Calculated properties

1. InGaZnO4 (space group P2/m), Hf–vacancy complex (Hf_In–V_Ga), with its cations ordered, in its lowest form at each charge: DFT (r2SCAN) (remark: not checked against measurements) P_min (q = -2, EF at VBM), lowest principal value of the elastic dipole tensor Pij (P > 0 for expansion) -7.3 eV, elastic dipole tensor, middle principal component, q = -2, EF at VBM, positive if the defect expands the lattice 3.3 eV, highest elastic dipole principal value for the defect with charge -2, Fermi level at the top of the valence band (expansion positive) 9.6 eV
2. gas-phase EI fragmentation pathway IrCl(PF3)2 + e⁻ → [IrCl(PF3)]⁺ + PF3 + 2e⁻: r2SCAN-D4//ωB97X-D3(BJ) (remark: not checked against measurements) thermodynamic threshold energy at 0 K 11.54 eV
3. bare W(100), one impact of a neutral 8 eV He atom, incident along the normal, on a line that passes 1.36 Å from W at the top and 1.23 Å from W 1.5 Å below the top, slab at 0 K, depths below the host's highest atom, negative above it: r2SCAN molecular dynamics (remark: one trajectory, not a mean) total kinetic energy of the slab atoms after 25.4 fs 0.23 eV, total kinetic energy of the slab atoms after 31 fs 0.59 eV, total kinetic energy of the slab atoms after 38.9 fs 0.90 eV, total kinetic energy of the slab atoms after 46.7 fs 0.85 eV, total kinetic energy of the slab atoms after 50.3 fs 0.77 eV, total kinetic energy of the slab atoms after 57.5 fs 0.61 eV
4. monoclinic HfO2 (space group P21/c), interstitial Fe, charge +3, spin 3/2, about Ci symmetry, nucleus: O with 3 Hf at 2.07 to 2.08 Å, 3.63 Å from the atom with the most spin, mean of 2 alike: DD-PBE0 on HSE06 geometries (remark: the sign means little, as η is near 1) ¹⁷O CQ 0.82 MHz
5. Cu2O(100) with a bridging OH density of 5.6 nm⁻², as a model of the native oxide on Cu, reaction O-H* + Ru(tmm)(CO)3 → O-Ru(CO)3(tmm·H)* (Ru(tmm)(CO)3 = tricarbonyl(trimethylenemethane)ruthenium) at a full inhibitor layer of butylphosphonic acid (bound by BuPO3H2 + OH* → PC4H10O3* + H2O; 5.6 per nm²), less one molecule per cell,, 1.43 nm² cell: HSE06-D3(BJ)//r2SCAN+rVV10 (remark: not checked against measurements; from a constrained structure, not a true saddle; the reference layer relaxed to a lower form) saddle-point energy relative to the isolated reactants 4.98 eV, activation barrier from the adsorbed state 5.58 eV, change in transition-state energy on inhibition, inhibited minus uninhibited, most favourable site on each surface 4.66 eV
6. elementary step *SiH → *H + *Si on Rh(111): rev-vdW-DF2 (remark: this method missed its lab check; the saddle is mainly another motion than the bond's breaking) activation energy from the adsorbed reactant 0.56 eV
7. H interstitial in amorphous In-Ga-Zn-O (In:Ga:Zn = 1:2:1), 171-atom sample no. 8: HSE06 (relaxed in HSE06) (remark: a learned potential made the glass; the activation energy is too high, to judge by measurements) long-range migration barrier from the lowest-energy site, charge state +1 1.69 eV
8. (0001) face of ruthenium with 25% of its hcp hollows filled by oxygen in a 2×2 superstructure, Cl atom (bonded to 3 Ru of the surface) of reacted SOCl2 (split into OS (on Ru) and 2 × Cl (on Ru)), coverage 0.99 per nm²: r2SCAN on r2SCAN+rVV10 geometries (remark: other products may be lower) Cl Bader charge (ground state) -0.40 e, Bader charge on core-ionised Cl, counting the hole's positive charge 0.01 e, screening electrons gained by the adsorbate with the core hole (Bader count, which overstates charge transfer) 0.64
9. gas-phase ion-pair dissociation e⁻ + MoO(NH2) → Mo(NH2)⁺ + O⁻ + e⁻: PBE0-D3(BJ)//ωB97X-D3(BJ) (remark: not checked against measurements) thermodynamic threshold energy at 0 K 11.72 eV
10. ordered Hf0.5Zr0.5O2 (space group Pc), C-on-O substitution (C_O), polar orthorhombic phase, Hf and Zr in alternate (001) planes, charge -1, spin 1/2, on the O site with 2 Hf and 2 Zr at a mean 2.19 Å, about C1 symmetry, nucleus: C with 2 Hf at 2.14 to 2.23 Å and 2 Zr at 2.19 to 2.21 Å, part of the defect and with the most spin: hybrid DFT (HSE06) (remark: this charge is never the stable one) smallest-magnitude principal component of the carbon-13 HFC tensor -28.8 MHz, ¹³C hyperfine tensor eigenvalue with the second-largest absolute value -29.9 MHz, principal ¹³C hyperfine coupling constant of largest magnitude 145 MHz, part of the ¹³C hyperfine constant a_iso due to core-electron spin polarization -67.9 MHz
11. gaseous Cu(hfac)(vtms), name: (hexafluoroacetylacetonato)(vinyltrimethylsilane)copper: ωB97M-V//ωB97X-D3(BJ) (remark: not checked against measurements; the double hybrid and the other functionals disagree) first vertical ionization energy 8.94 eV, adiabatic IP 8.25 eV
12. Si substitution for Rh at the coincidence-lattice interface between RhAl(110) and O-terminated α-quartz SiO2(0001), one solute atom per 1.25 nm², matched at 10:6 surface cells, rotated by 0°, SiO2 strained by 0.9% and -1.1%: DFT (r2SCAN) (remark: not checked against measurements; an idealized interface, with no sites tried inside the SiO2; the partner has distorted) ΔE_seg for the lowest-energy segregation site, bulk RhAl substitutional reference (negative = attractive) -6.48 eV
13. Mo (space group Im-3m), Sn solute atom at the (110) surface, unreconstructed, with the step along [1-11], on the vicinal (5 4 -1) surface with terraces 11.5 Å wide, one Sn per 8.1 Å of step, with Sn in place of a step-edge Mo atom: DFT (PBEsol) (remark: converged only to about 0.04 eV) work function minus that of the bare surface 0.03 eV
14. gas-phase reaction SiMe3(NMe2) → SiHMe3 + MeN=CH2: CCSD(T)//PBE0-D3(BJ) (remark: not checked against measurements) one-step enthalpy of the transition state relative to the reactants at 298 K 342.5 kJ/mol
15. La-doped monoclinic HfO2 (P21/c) with La on 12.5% of cation sites and charge-compensating vacancies on 3.12% of O sites, stress-free, one quasi-random Hf28La4O62 cell: r2SCAN+rVV10 Z*(La), mean 4.26 e, Z*(Hf), mean 5.09 e, Z*(O), mean -2.57 e
16. gas-phase reaction ReCp(CO)2(CNMe) → ReCp(CO)(CNMe) + CO, CNMe: methyl isocyanide: a collision-limit estimate on r2SCAN-D4//PBE0-D3(BJ) (remark: not checked against measurements; a ground state's spin is unsure) upper-limit estimate of log10(k∞ / s⁻¹) at T = 200 °C -16.8, upper-limit estimate of log10(k∞ / s⁻¹) at T = 300 °C -10.8, upper-limit estimate of log10(k∞ / s⁻¹) at T = 400 °C -6.5